First-principles data

| crystal | system | functional | remark | result |
|---|---|---|---|---|
| initially bare GaAs(110), after adsorbing 4.4 O per nm² | reaction 1/2 O2(g) → O(surface), 1.35 nm² cell | r2SCAN+rVV10 | this method missed its lab check on metals; a rebuilt layer, which a real surface needn't reach | mean reaction energy (from zero up to this coverage) -2.60 eV; mean reaction energy (from 2.2 per nm² up to this coverage) -2.64 eV |
| initially bare cubic TaN(100), after adsorbing 7.8 O per nm² | reaction 1/2 O2(g) → O(surface), 0.77 nm² cell | rev-vdW-DF2//r2SCAN+rVV10 | not checked against measurements; a rebuilt layer, which a real surface needn't reach; r2SCAN+rVV10's magnetism here may be an artefact; the starting surface has a lower form | mean reaction energy (from zero up to this coverage) -4.13 eV; mean reaction energy (from 5.2 per nm² up to this coverage) -4.45 eV |
| dimer-reconstructed Ge(100)-(2×1) surface, each dimer atom capped by one H, after uptake of 3.1 HCl nm⁻² | reaction HCl(g) → HCl(surface, split or whole), simulation cell with a 1.28 nm² cross-section parallel to the surface | HSE06//r2SCAN+rVV10 | r2SCAN+rVV10 missed its lab check on metals; a rebuilt layer, which a real surface needn't reach | mean reaction energy (from zero up to this coverage) -0.29 eV; mean reaction energy (from 2.3 per nm² up to this coverage) -0.08 eV |
| rearranged form of bare C54-TiSi2(001), after adsorbing 3.8 S per nm² | reaction 1/2 S2(g) → S(surface), 1.57 nm² cell | RPBE//r2SCAN+rVV10 | not checked against measurements; a rebuilt layer, which a real surface needn't reach | mean reaction energy (from zero up to this coverage) -2.27 eV; mean reaction energy (from 0.6 per nm² up to this coverage) -2.25 eV |
| Br/Nb(110) with 6.5 Br atoms nm⁻² adsorbed on the originally clean surface | reaction 1/2 Br2(g) → Br(surface), simulation cell with a 0.92 nm² cross-section parallel to the surface | r2SCAN+rVV10 | this method missed its lab check | mean reaction energy (from zero up to this coverage) -3.38 eV; mean reaction energy (from 4.3 per nm² up to this coverage) -3.14 eV |
| initially bare 4H-SiC(11-20) after adsorption of 29.8 F per nm² | reaction HF(g) → F(surface) + 1/2 H2(g), simulation cell with a 1.07 nm² cross-section parallel to the surface | HSE06//r2SCAN+rVV10 | r2SCAN+rVV10 missed its lab check on metals; a rebuilt layer, which a real surface needn't reach | mean reaction energy (from zero up to this coverage) -0.94 eV |
| F/Ru(10-10) with 1.1 F atoms nm⁻² adsorbed on the originally clean surface | reaction HF(g) → F(surface) + 1/2 H2(g), simulation cell with a 0.92 nm² cross-section parallel to the surface | rev-vdW-DF2//r2SCAN+rVV10 | r2SCAN+rVV10 missed its lab check; r2SCAN+rVV10's magnetism here may be an artefact | mean reaction energy (from zero up to this coverage) -0.65 eV |
| reconstruction of the F-bearing fluorinated (10-10) face of hexagonal wurtzite ZnO, with 4.5 O removed per nm² and 2 F put in place of each | reaction O(surface) + F2(g) → 2 F(surface) + 1/2 O2(g), simulation cell with a 1.34 nm² cross-section parallel to the surface | r2SCAN+rVV10 | not checked against measurements; a rebuilt layer, which a real surface needn't reach | mean reaction energy (from zero up to this coverage) -4.44 eV |
| rearranged form of bare monoclinic ZrO2(001), after replacing 11.2 O per nm² by S | reaction O(surface) + H2S(g) → S(surface) + H2O(g), simulation cell with a 1.07 nm² cross-section parallel to the surface | r2SCAN+rVV10 | not checked against measurements; a rebuilt layer, which a real surface needn't reach | mean reaction energy (from zero up to this coverage) 0.29 eV; mean reaction energy (from 8.4 per nm² up to this coverage) 0.61 eV |
| hydroxylated, reconstructed SrO-terminated (001) surface of tetragonal SrTiO3, with OH bridging two Sr and lattice OH, after replacing 0.8 OH per nm² by Br | reaction OH(surface) + HBr(g) → Br(surface) + H2O(g), simulation cell with a 1.21 nm² cross-section parallel to the surface | rev-vdW-DF2//r2SCAN+rVV10 | not checked against measurements | mean reaction energy (from zero up to this coverage) -1.14 eV |
| diamond(100) slab with Cl surface coverage of 15.8 atoms per square nanometre, built from the bare (2×1) surface with symmetric dimers | reaction HCl(g) → Cl(surface) + 1/2 H2(g), simulation cell with a 1.01 nm² cross-section parallel to the surface | rev-vdW-DF2//r2SCAN+rVV10 | r2SCAN+rVV10 missed its lab check on metals; a rebuilt layer, which a real surface needn't reach; r2SCAN+rVV10's magnetism here may be an artefact | mean reaction energy (from zero up to this coverage) -0.05 eV |
| N/Al(100) with 3.1 N atoms nm⁻² adsorbed on the originally clean surface | reaction N(g) → N(surface), simulation cell with a 1.27 nm² cross-section parallel to the surface | r2SCAN+rVV10 | this method missed its lab check; a rebuilt layer, which a real surface needn't reach | mean reaction energy (from zero up to this coverage) -6.50 eV |
| Br/Rh(111) with 4.0 Br atoms nm⁻² adsorbed on the originally clean surface | reaction Br(g) → Br(surface), simulation cell with a 0.75 nm² cross-section parallel to the surface | rev-vdW-DF2//r2SCAN+rVV10 | r2SCAN+rVV10 missed its lab check; r2SCAN+rVV10's magnetism here may be an artefact | mean reaction energy (from zero up to this coverage) -3.35 eV |
| initially bare rutile-phase SnO2(110) with O replaced by F (2 F per O) at an areal density of 3.1 O nm⁻² | reaction O(surface) + F2(g) → 2 F(surface) + 1/2 O2(g), simulation cell with a 1.29 nm² cross-section parallel to the surface | r2SCAN+rVV10 | not checked against measurements; sensitive to the slab's thickness | mean reaction energy (from zero up to this coverage) -5.17 eV |
| In0.5Ga0.5As(110) + 16.5 Cl/nm² (adsorbed on the bare surface) | reaction HCl(g) → Cl(surface) + 1/2 H2(g), simulation cell with a 1.46 nm² cross-section parallel to the surface | RPBE//r2SCAN+rVV10 | r2SCAN+rVV10 missed its lab check on metals; a rebuilt layer, which a real surface needn't reach; the alloy is an ordered stand-in | mean reaction energy (from zero up to this coverage) -0.22 eV |
| ZrN(100) + 9.5 Br/nm² (adsorbed on the bare surface) | reaction Br(g) → Br(surface), simulation cell with a 0.84 nm² cross-section parallel to the surface | RPBE//r2SCAN+rVV10 | not checked against measurements | mean reaction energy (from zero up to this coverage) -2.70 eV |
| O/Au(111) with 27.5 O atoms nm⁻² adsorbed on the originally clean surface | reaction H2O(g) → O(surface) + H2(g), simulation cell with a 0.87 nm² cross-section parallel to the surface | rev-vdW-DF2//r2SCAN+rVV10 | r2SCAN+rVV10 missed its lab check; a rebuilt layer, which a real surface needn't reach | mean reaction energy (from zero up to this coverage) 2.29 eV |
| NH2/H-terminated AlN(10-10) (NH2 on every top Al, H on every top N) with 4.3 NH2 nm⁻² exchanged for Br | reaction NH2(surface) + HBr(g) → Br(surface) + NH3(g), simulation cell with a 0.93 nm² cross-section parallel to the surface | HSE06//r2SCAN+rVV10 | not checked against measurements | mean reaction energy (from zero up to this coverage) -0.85 eV; mean reaction energy (from 2.2 per nm² up to this coverage) -0.77 eV |
| F/Pd(111) with 11.4 F atoms nm⁻² adsorbed on the originally clean surface | reaction F(g) → F(surface), simulation cell with a 0.79 nm² cross-section parallel to the surface | rev-vdW-DF2//r2SCAN+rVV10 | r2SCAN+rVV10 missed its lab check; a rebuilt layer, which a real surface needn't reach; its electronic state is in doubt; r2SCAN+rVV10's magnetism here may be an artefact | mean reaction energy (from zero up to this coverage) -3.15 eV |
| initially bare NbN(100), after replacing 10.3 N per nm² by 3 F each | reaction N(surface) + 3/2 F2(g) → 3 F(surface) + 1/2 N2(g), 0.78 nm² cell | RPBE//r2SCAN+rVV10 | not checked against measurements; a rebuilt layer, which a real surface needn't reach; the slab may be too thin | mean reaction energy (from zero up to this coverage) -9.11 eV |
| initially clean MgO(100) after S-for-O substitution at 5.7 nm⁻² | reaction O(surface) + 1/2 S2(g) → S(surface) + 1/2 O2(g), simulation cell with a 1.41 nm² cross-section parallel to the surface | RPBE//r2SCAN+rVV10 | not checked against measurements; a rebuilt layer, which a real surface needn't reach | mean reaction energy (from zero up to this coverage) 2.22 eV |
| initially bare Si(100), with buckled dimers (p(2×2)), after adsorbing 5.1 I per nm² | reaction 1/2 I2(g) → I(surface), 1.18 nm² cell | (RPA+rSE)@PBEsol//r2SCAN+rVV10 | r2SCAN+rVV10 missed its lab check on metals | mean reaction energy (from zero up to this coverage) -1.93 eV |
| initially bare monoclinic HfO2(-111), after adsorbing 6.9 HBr per nm² | reaction HBr(g) → HBr(surface, split or whole), 1.31 nm² cell | r2SCAN+rVV10 | not checked against measurements; a rebuilt layer, which a real surface needn't reach | mean reaction energy (from 5.3 per nm² up to this coverage) -0.49 eV |
| 3.3 H atoms nm⁻² on initially bare Si0.5Ge0.5(100) with p(2×2) buckled dimers | reaction H(g) → H(surface), simulation cell with a 1.23 nm² cross-section parallel to the surface | HSE06//r2SCAN+rVV10 | r2SCAN+rVV10 missed its lab check on metals; one random arrangement of the alloy | mean reaction energy (from zero up to this coverage) -3.09 eV |